Simulation summary

When the reaction Si-N + H2O → Si-OH + H-N of one molecule with one Si-N bond in hydrogenated amorphous silicon carbonitride (SiCN:H) with 39% H (modelled as Si36N22C28H54) (at one 1.77 Å bond picked as typical, with the attacked Si bonded to 1 N and 3 C, and the leaving N to 3 Si at angles of 113° and 119° to the bond) is calculated with r2SCAN+rVV10 (remark: this method missed its lab check on reaction energies; the glass is a bond-switching model), the free energy of reaction (each gas at 1 bar, 25 °C) is 0.90 eV, the free energy of reaction (each gas at 1 bar, 400 °C) is 1.53 eV and the free energy of reaction (each gas at 1 bar, 900 °C) is 2.33 eV.